Calculated properties

r2SCAN gives Ba8Cu8O19 (P1) a n(Ba 5p) per atom summed over filled states of 5.9, a band center ε_5p − EF of occupied Ba states of -11.60 eV, a n(Cu 3d) per atom summed over filled states of 9.1, a band center ε_3d − EF of occupied Cu states of -3.50 eV, a n(O 2p) per atom summed over filled states of 5.2 and a band center ε_2p − EF of occupied O states of -2.93 eV.

r2SCAN gives K2TeO2F4 (I4/m) a n(K 3p) per atom summed over filled states of 6.0, a K 3p-band center vs. VBM (occupied states) of -10.61 eV, a n(Te 5s) per atom summed over filled states of 0.7, a Te 5s-band center vs. VBM (occupied states) of -8.89 eV, a n(Te 5p) per atom summed over filled states of 1.2 and a Te 5p-band center vs. VBM (occupied states) of -5.19 eV.

r2SCAN gives Pd8As2Te (C2/m) a n(Te 5s) per atom summed over filled states of 1.7, a band center ε_5s − EF of occupied Te states of -12.55 eV, a n(Te 5p) per atom summed over filled states of 4.0 and a band center ε_5p − EF of occupied Te states of -4.95 eV.

r²SCAN+rVV10 predicts that Cs2RbAg3Sb2 (R-3m) has a n(Cs 5p) per atom summed over filled states of 6.0, a Cs 5p-band center vs. VBM (occupied states) of -8.99 eV, a n(Rb 4p) per atom summed over filled states of 6.0, a Rb 4p-band center vs. VBM (occupied states) of -12.22 eV, a n(Ag 4d) per atom summed over filled states of 9.9 and an Ag 4d-band center vs. VBM (occupied states) of -3.81 eV.

r²SCAN+rVV10 predicts that ordered Rb0.5K0.5InCl2 (P2/m) has a n(In 5p) per atom summed over filled states of 0.8, a n(Cl 3p) per atom summed over filled states of 5.6 and a Cl 3p-band center vs. VBM (occupied states) of -2.44 eV.

r2SCAN predicts that NaCeIrH6 (F-43m) has a n(Ce 5d) per atom summed over filled states of 1.8, a band center ε_5d − EF of occupied Ce states of -5.15 eV, a n(Ce 4f) per atom summed over filled states of 1.4, a band center ε_4f − EF of occupied Ce states of -0.58 eV, a n(Ir 5d) per atom summed over filled states of 8.0 and a band center ε_5d − EF of occupied Ir states of -5.10 eV.

r²SCAN+rVV10 gives Li3Ba2US6 (C2/m) a n(Ba 5p) per atom summed over filled states of 6.0, a Ba 5p-band center vs. VBM (occupied states) of -12.37 eV, a n(U 6d) per atom summed over filled states of 2.8, a n(U 5f) per atom summed over filled states of 2.8, a U 5f-band center vs. VBM (occupied states) of -0.86 eV and a n(S 3p) per atom summed over filled states of 5.0.

r2SCAN predicts that PtCu2Au3 (C2/m) has a n(Pt 5d) per atom summed over filled states of 9.2, a band center ε_5d − EF of occupied Pt states of -2.93 eV, a n(Cu 3d) per atom summed over filled states of 9.8, a band center ε_3d − EF of occupied Cu states of -2.44 eV, a n(Au 5d) per atom summed over filled states of 9.7 and a band center ε_5d − EF of occupied Au states of -4.45 eV.

r2SCAN predicts that Ba4Th3PuN8 (R-3m) has a n(Ba 5p) per atom summed over filled states of 5.9, a band center ε_5p − EF of occupied Ba states of -13.11 eV, a n(Th 6d) per atom summed over filled states of 1.8, a band center ε_6d − EF of occupied Th states of -2.25 eV, a n(Th 5f) per atom summed over filled states of 0.6 and a band center ε_5f − EF of occupied Th states of -1.51 eV.

r²SCAN+rVV10 predicts that C16H10N4O5 (C2/c) has a n(N 2p) per atom summed over filled states of 3.3 and a N 2p-band center vs. VBM (occupied states) of -5.18 eV.

r2SCAN predicts that Y3Mg3PtGe2 (P-62m) has a n(Y 4d) per atom summed over filled states of 2.2, a band center ε_4d − EF of occupied Y states of -2.05 eV, a n(Pt 5d) per atom summed over filled states of 9.2, a band center ε_5d − EF of occupied Pt states of -3.31 eV, a n(Ge 4s) per atom summed over filled states of 1.4 and a band center ε_4s − EF of occupied Ge states of -8.55 eV.

r2SCAN predicts that Ba4PdSi3 (Pmm2) has a n(Ba 5p) per atom summed over filled states of 6.0, a band center ε_5p − EF of occupied Ba states of -14.20 eV, a n(Pd 4d) per atom summed over filled states of 9.5, a band center ε_4d − EF of occupied Pd states of -3.27 eV, a n(Si 3p) per atom summed over filled states of 3.6 and a band center ε_3p − EF of occupied Si states of -2.12 eV.

r²SCAN+rVV10 gives Y2S2BrCl (Pmm2) a n(Y 4d) per atom summed over filled states of 1.7, a n(S 3p) per atom summed over filled states of 4.8, a S 3p-band center vs. VBM (occupied states) of -1.43 eV, a n(Br 4p) per atom summed over filled states of 5.4, a Br 4p-band center vs. VBM (occupied states) of -1.72 eV and a n(Cl 3p) per atom summed over filled states of 5.4.

r²SCAN+rVV10 gives (NH4)(N3O4) (P21/c) a n(N 2p) per atom summed over filled states of 2.7, a N 2p-band center vs. VBM (occupied states) of -5.94 eV, a n(H 1s) per atom summed over filled states of 0.5, a H 1s-band center vs. VBM (occupied states) of -6.97 eV, a n(O 2p) per atom summed over filled states of 4.4 and an O 2p-band center vs. VBM (occupied states) of -2.89 eV.

r²SCAN+rVV10 gives Rb2KNaCl4 (Imma) a n(Rb 4p) per atom summed over filled states of 6.0, a Rb 4p-band center vs. VBM (occupied states) of -8.28 eV, a n(K 3p) per atom summed over filled states of 6.0, a K 3p-band center vs. VBM (occupied states) of -10.67 eV, a n(Cl 3p) per atom summed over filled states of 5.8 and a Cl 3p-band center vs. VBM (occupied states) of -0.47 eV.

r2SCAN gives Cs4YF7 (C2/m) a n(Cs 5p) per atom summed over filled states of 5.9, a Cs 5p-band center vs. VBM (occupied states) of -5.42 eV, a n(Y 4d) per atom summed over filled states of 1.0, an Y 4d-band center vs. VBM (occupied states) of -2.63 eV, a n(F 2p) per atom summed over filled states of 5.7 and a F 2p-band center vs. VBM (occupied states) of -1.40 eV.

r²SCAN+rVV10 gives Sc4SbTe4 (C2/m) a n(Te 5s) per atom summed over filled states of 1.8, a band center ε_5s − EF of occupied Te states of -11.90 eV, a n(Te 5p) per atom summed over filled states of 4.6 and a band center ε_5p − EF of occupied Te states of -3.49 eV.

r2SCAN gives Sc2Pd (P-62m) a n(Sc 3d) per atom summed over filled states of 1.8, a band center ε_3d − EF of occupied Sc states of -1.51 eV, a n(Pd 4d) per atom summed over filled states of 9.2 and a band center ε_4d − EF of occupied Pd states of -3.69 eV.

r²SCAN+U gives Sr3TiTa2O9 (C2/m) a n(Ti 3d) per atom summed over filled states of 2.3, a band center ε_3d − EF of occupied Ti states of -4.06 eV, a n(Ta 5d) per atom summed over filled states of 2.6, a band center ε_5d − EF of occupied Ta states of -7.13 eV, a n(O 2p) per atom summed over filled states of 5.1 and a band center ε_2p − EF of occupied O states of -6.28 eV.

r2SCAN gives BaP6N12H4 (Fmm2) a n(Ba 5p) per atom summed over filled states of 6.0, a Ba 5p-band center vs. VBM (occupied states) of -10.70 eV, a n(P 3p) per atom summed over filled states of 1.5, a P 3p-band center vs. VBM (occupied states) of -6.83 eV, a n(N 2p) per atom summed over filled states of 4.4 and a N 2p-band center vs. VBM (occupied states) of -3.63 eV.

r²SCAN+U gives CaCu3Ga2Ta2O12 (Pn-3) a n(Cu 3d) per atom summed over filled states of 9.2, a Cu 3d-band center vs. VBM (occupied states) of -3.27 eV, a n(Ga 4s) per atom summed over filled states of 0.5, a Ga 4s-band center vs. VBM (occupied states) of -6.39 eV, a n(Ga 4p) per atom summed over filled states of 0.7 and a Ga 4p-band center vs. VBM (occupied states) of -4.40 eV.

r2SCAN gives Sr2PdGe2 (C2/m) a n(Pd 4d) per atom summed over filled states of 9.5, a band center ε_4d − EF of occupied Pd states of -2.98 eV, a n(Ge 4s) per atom summed over filled states of 1.6, a band center ε_4s − EF of occupied Ge states of -8.19 eV, a n(Ge 4p) per atom summed over filled states of 3.4 and a band center ε_4p − EF of occupied Ge states of -2.00 eV.

r2SCAN predicts that NbPdGa (P63/mmc) has a n(Ga 4p) per atom summed over filled states of 2.3 and a band center ε_4p − EF of occupied Ga states of -3.40 eV.

r2SCAN gives Nb4MoSn2Si (I4/mcm) a n(Sn 5p) per atom summed over filled states of 2.8, a band center ε_5p − EF of occupied Sn states of -3.49 eV, a n(Si 3p) per atom summed over filled states of 2.8 and a band center ε_3p − EF of occupied Si states of -4.12 eV.

r²SCAN+rVV10 predicts that Na5InSe4 (P21/m) has a n(In 5s) per atom summed over filled states of 1.0, an In 5s-band center vs. VBM (occupied states) of -5.47 eV, a n(In 5p) per atom summed over filled states of 1.7, a n(Se 4p) per atom summed over filled states of 5.1 and a Se 4p-band center vs. VBM (occupied states) of -1.23 eV.

r2SCAN predicts that SrAu2Zn (R-3m) has a n(Au 5d) per atom summed over filled states of 9.8, a band center ε_5d − EF of occupied Au states of -4.83 eV, a n(Zn 3d) per atom summed over filled states of 10 and a band center ε_3d − EF of occupied Zn states of -7.70 eV.

r2SCAN predicts that Sc2Zr4Ga3C3 (C2/c) has a n(Sc 3d) per atom summed over filled states of 1.7, a band center ε_3d − EF of occupied Sc states of -1.99 eV, a n(Zr 4d) per atom summed over filled states of 2.9, a n(Ga 4s) per atom summed over filled states of 1.2, a band center ε_4s − EF of occupied Ga states of -5.86 eV and a n(Ga 4p) per atom summed over filled states of 2.3.

r2SCAN gives Sr2Pd4GaAs3 (P-4m2) a n(As 4s) per atom summed over filled states of 1.7, a band center ε_4s − EF of occupied As states of -11.41 eV, a n(As 4p) per atom summed over filled states of 3.8 and a band center ε_4p − EF of occupied As states of -3.55 eV.

r2SCAN predicts that Na2SO4 (Pnma) has a n(S 3p) per atom summed over filled states of 1.2, a S 3p-band center vs. VBM (occupied states) of -5.89 eV, a n(O 2p) per atom summed over filled states of 5.0 and an O 2p-band center vs. VBM (occupied states) of -2.55 eV.

r2SCAN predicts that SrCuZnGa (R3m) has a n(Cu 3d) per atom summed over filled states of 9.8, a band center ε_3d − EF of occupied Cu states of -3.34 eV, a n(Zn 3d) per atom summed over filled states of 10, a band center ε_3d − EF of occupied Zn states of -7.60 eV, a n(Ga 4s) per atom summed over filled states of 1.6 and a band center ε_4s − EF of occupied Ga states of -6.46 eV.

r²SCAN+U gives LaVF6 (Fm-3m) a n(La 5d) per atom summed over filled states of 0.8, a La 5d-band center vs. VBM (occupied states) of -5.17 eV, a n(La 4f) per atom summed over filled states of 0.2, a La 4f-band center vs. VBM (occupied states) of -4.58 eV, a n(V 3d) per atom summed over filled states of 2.9 and a V 3d-band center vs. VBM (occupied states) of -2.31 eV.

r2SCAN predicts that YbSi3 (I4/mmm) has a n(Yb 5d) per atom summed over filled states of 2.3, a band center ε_5d − EF of occupied Yb states of -4.36 eV, a n(Yb 4f) per atom summed over filled states of 13.7, a band center ε_4f − EF of occupied Yb states of -0.64 eV, a n(Si 3p) per atom summed over filled states of 2.6 and a band center ε_3p − EF of occupied Si states of -4.09 eV.